Computed values

GGA-PBEsol run on CdZn2Te2Se (P3m1, no. 156) (remark: doubtful: it includes the strain energy of another functional's geometry) finished: energy of mixing from CdZn2Se3 and CdZn2Te3 in the P3m1 structure = 27.98 meV/atom
GGA-PBEsol run on CdZn2TeSe2 (P3m1, no. 156) (remark: doubtful: it includes the strain energy of another functional's geometry) finished: energy of mixing from CdZn2Se3 and CdZn2Te3 in the P3m1 structure = 13.34 meV/atom